Simulation summary

DFT (PBEsol) run on CaFeGe2 (space group Cmcm) finished: energy of formation = -0.37 eV/atom
HSE06 hybrid DFT run on Ru6BSi2 (space group #189) finished: energy of formation = -0.34 eV/atom
vdW-DF-C09 run on TaIrCuIn (space group F-43m) finished: energy of formation = -0.17 eV/atom
DFT (PBEsol) run on SrTiSb (space group #139) finished: energy of formation = -0.59 eV/atom
SevenNet-0 (machine-learned potential) run on strontium gallate (SrGa2O4) (space group #62) finished: energy of formation = -2.15 eV/atom
DFT-LDA run on IrAg2Cu2Al5 (space group #8) (remark: doubtful: it includes the strain energy of another functional's geometry) finished: energy of formation = -0.30 eV/atom
r2SCAN meta-GGA run on Co2PtNi4 (space group #44) finished: energy of formation = -0.03 eV/atom
DFT-LDA run on Nb2W2S7Te (space group #156) (remark: doubtful: it includes the strain energy of another functional's geometry) finished: energy of formation = -0.99 eV/atom
PET-OMat-S (machine-learned potential) run on CrCu4Rh2Pd (space group #115) finished: energy of formation = 0.03 eV/atom
mBEEF run on Sn3S4Te2 (space group P-3m1) (remark: doubtful: it includes the strain energy of another functional's geometry) finished: energy of formation = -0.22 eV/atom
HSE06 hybrid DFT run on CaPbSeO6 (space group #149) finished: energy of formation = -1.26 eV/atom
RPA@r²SCAN run on HfGeW2Si2 (space group #38) finished: energy of formation = 0.12 eV/atom
DFT-LDA run on AgIn3 (space group Pmmn) (remark: doubtful: it includes the strain energy of another functional's geometry) finished: energy of formation = 0.03 eV/atom
DFT (PBEsol) run on Na6PO5Br (space group #216) finished: energy of formation = -1.92 eV/atom
HSE06+D3(BJ) run on InAlTeO2 (space group #8) (remark: doubtful: it includes the strain energy of another functional's geometry) finished: energy of formation = -1.42 eV/atom
WC run on MnNiGa4 (space group #123) (remark: doubtful: it includes the strain energy of another functional's geometry) finished: energy of formation = -0.20 eV/atom
N12 run on Rb3CoH6 (space group #225) finished: energy of formation = -0.06 eV/atom
WC run on CoPtSi2 (space group #4) (remark: doubtful: it includes the strain energy of another functional's geometry) finished: energy of formation = -0.47 eV/atom
DFT (PBEsol) run on CeCo2Ga2 (space group #139) finished: energy of formation = -0.38 eV/atom
r²SCAN+SOC run on Sc2Re2BC2 (space group #1) (remark: doubtful: it includes the strain energy of another functional's geometry) finished: energy of formation = -0.48 eV/atom
r2SCAN meta-GGA run on BaLiSeF (space group P4/nmm) finished: energy of formation = -2.76 eV/atom
SevenNet-l3i5 (machine-learned potential) run on V6NiGe (space group #200) finished: energy of formation = -0.24 eV/atom
PET-MAD-S 1.6 (machine-learned potential) run on Cu2CdSnSe4 (space group Pmm2) finished: energy of formation = -0.42 eV/atom
optPBE-vdW run on La2Ir3CuGa4 (space group P-4m2) finished: energy of formation = -0.66 eV/atom